Computed values

1. monoclinic Ga3AlN4 (Cm), V_N center, Wyck. 2a, frac. coords. 0.44 0 0.77: r2SCAN with HSE06 band edges unpaired electrons (charge +3) 0.00, unpaired electrons (charge +2) 1, unpaired electrons (charge +1) 0.00, unpaired electrons (charge 0) 1, unpaired electrons (charge -1) 0.00
2. rhombohedral K2LiAlH6 (R-3m), (0001) slab, top layer half a plane of Li, then KH3, from the bulk band edges: hybrid DFT (HSE06) electron affinity -0.5 eV
3. monoclinic La2Ti2SiO9 (C2/m), F_O center, Wyckoff 8j, (x, y, z) = (0.16, 0.26, 0.48), defect E_f minimized over growth conditions: r2SCAN with HSE06 band edges (remark: further charges may be stable) formation energy with Fermi level at valence band top (charge +1) -3.86 eV
4. monoclinic Cu2UO2(PO4)2 (C2/m), (2 0 -1) slab, top layer O, then P, 2 O and O, from the bulk band edges: DFT (r2SCAN) electron affinity 8.3 eV